Computed values

AlZnEr(11$\bar{2}$4) in P6$_3$/mmc; r²SCAN; E$_{vac}$ − E$_F$ 3.74 eV
BeGeN$_2$ in Pna2$_1$; r²SCAN; rigidity modulus 157 GPa; elastic modulus (E) 377 GPa
Nb5Cu4Si4 in I4/m; r²SCAN; ratio of the two largest principal plasma energies (smaller/larger) 0.85; solar absorption efficiency of a flat surface 45 %; visible light transmission (VLT) at 10 nm film thickness 23 %; Q$_{LSP}$ (−ε′/ε″) at 633 nm 0.00; reflectance at 633 nm 52 %; absolute reflectance anisotropy between polarizations at 633 nm 0 points
SnSrGeO$_5$ in P$\bar{1}$; r²SCAN; ε(0) 11.0
Al$_2$SiTe in I$\bar{4}$2d; r2SCANh; calculated E$_g$ 1.70 eV
Sc$_5$Sb$_4$Se in Immm; Eliashberg theory (on r2SCAN's linear response, with PBEsol's spin-orbit correction); r2SCAN electronic specific heat coefficient γ, including any spin-orbit correction 7.79 mJ/(mol K²); superconducting transition temperature from anisotropic Eliashberg theory in r2SCAN, including any correction for spin-orbit coupling 0.0 K; λ$_e$-ph 0.19; r2SCAN superconducting transition temperature from isotropic Eliashberg theory including any spin-orbit correction 0.0 K; r2SCAN λ⟨ω²⟩ with spin-orbit correction where applied 83 meV²; logarithmic moment ω$_{log}$ of the Eliashberg spectral function at the r2SCAN level, after any spin-orbit correction 18.1 meV
Ru$_2$Lu$_3$Ge$_3$ in Cmcm; r2SCAN, intrinsic part, bands filled at 300 K; collinear spin Hall conductivity from r2SCAN with spins parallel to the spin current 66 ħ/e S/cm; r2SCAN SHC 7 ħ/e S/cm
CsPaO3 in Pm-3m, (110) surface; r²SCAN; specific surface energy 0.87 J m⁻²